When Lu$_4$O$_4$SeS (P2/m) is calculated with DFT-PBE, the volume is 16.1 Å^3/atom.
We ran DFT-PBE on PaAlSr$_2$O$_6$ (I4/m) and found that its calculated VBM–CBM gap is 3.37 eV.
We ran DFT-PBE on AuAgF$_8$ (P-1) and found that its volume is 16.1 Å^3/atom.
We ran r2SCAN+rVV10 on In$_2$Zn$_3$K$_4$Sb$_3$ (P3m1) and found that its ρ is 4.09 g/cc, its decomposition energy (negative if stable) is 58 meV per atom, its cohesive energy (E$_{coh}$) is 2.25 eV per atom and its D(E$_F$) is 0.15 per eV per atom.
When potassium trithiostannate (Cmc2$_1$) is calculated with DFT-r2SCAN, the volume is 33.9 Å^3/atom.
When HgBiS$_2$Br (C2/m) is calculated with DFT-r2SCAN, the ρ is 6.99 g/cc, the decomposition energy (negative if stable) is 36 meV per atom and the cohesive energy (E$_{coh}$) is 2.44 eV per atom.
We ran DFT-PBE on RbUSe2 (R-3m) and found that its ΔE$_f$ is -1.22 eV per atom.
When BiAuCa$_2$ (P2$_1$/m) is calculated with DFT-r2SCAN, the ΔE$_f$ is -0.97 eV per atom.
We ran DFT-r2SCAN on Cr3VO8 (Immm) and found that its maximum local magnetic moment is 1.98 Bohr magnetons, its μ$_{0M}$ is 0.71 T, its magnitude of the spin polarization at the Fermi level is 100 % and its ferromagnetic stabilization energy relative to the lowest competing magnetic order is 41 meV per magnetic atom.
We ran DFT-PBE on CaRe2Ru2B4 (P-4) and found that its ΔE$_f$ is -0.30 eV per atom.
When CuTiSi (Pnma) is calculated with DFT-r2SCAN, the B$_0$ is 162 GPa.
We ran PBEsol, harmonic on ZnRh$_2$Ba (R-3m) and found that its PBEsol frequency of the lowest zone-center optical mode (imaginary given as negative) is 54 1/cm, its PBEsol wavenumber of the highest mode at q = 0 with no LO-TO correction is 251 1/cm, its PBEsol-calculated frequency of the lowest-lying cell-doubling phonon (negative for an unstable mode) is 31 1/cm, its PBEsol frequency of the most unstable phonon mode (negative, or 0 if no mode is unstable) is 0 1/cm, its maximum phonon frequency (PBEsol) is 252 1/cm and its mean vibrational frequency calculated with the PBEsol functional is 121 1/cm.
When CrLi$_{10}$Si$_3$O$_{14}$ (P1) is calculated with DFT-r2SCAN, the net magnetic moment μ is 0.00 Bohr magnetons per atom.
We ran DFT-r2SCAN on MgCu$_2$O$_4$ (P2/m) (remark: the magnetic order is undecided) and found that its maximum local magnetic moment is 0.99 Bohr magnetons, its μ$_{0M}$ is 0.00 T, its magnitude of the spin polarization at the Fermi level is 0.0 % and its ferromagnetic stabilization energy relative to the lowest competing magnetic order is -1 meV per magnetic atom.
We ran r2SCAN+rVV10 on copper(II) tetrachloroaluminate (P2$_1$/c) and found that its ρ is 2.39 g/cc, its decomposition energy (negative if stable) is 33 meV per atom and its cohesive energy (E$_{coh}$) is 3.55 eV per atom.
When Cd$_2$PdCa (Cmcm) is calculated with DFT-r2SCAN, the B$_0$ is 62 GPa.
When Co$_2$Ba$_2$O$_5$ (P4/mmm) is calculated with r2SCAN+U, the ΔE$_f$ is -1.96 eV per atom.
We ran DFT-r2SCAN on AuCaAs (P6$_3$/mmc) and found that its ρ is 7.71 g/cc, its decomposition energy (negative if stable) is -124 meV per atom, its cohesive energy (E$_{coh}$) is 3.78 eV per atom and its D(E$_F$) is 0.03 per eV per atom.
We ran DFT-r2SCAN on Ag$_3$F$_8$ (Cmce) and found that its ρ is 5.35 g/cc, its decomposition energy (negative if stable) is 29 meV per atom and its D(E$_F$) is 0.17 per eV per atom.
We ran r2SCAN+rVV10 on VCdAsO$_6$ (Cm) and found that its shear modulus G is 49 GPa and its elastic modulus (E) is 121 GPa.
We ran DFT-r2SCAN on FeCoP (F-43m) and found that its net magnetic moment μ is 1.33 Bohr magnetons per atom.
When EuNiSi3 (I4mm) is calculated with DFT-r2SCAN, the ΔE$_f$ is -0.58 eV per atom.
When CrKTe$_2$ (P-3m1) is calculated with r2SCAN+rVV10, the volume is 29.1 Å^3/atom.
When Ra$_2$SbCl (Fm-3m) is calculated with HSEsol, the calculated VBM–CBM gap is 1.74 eV.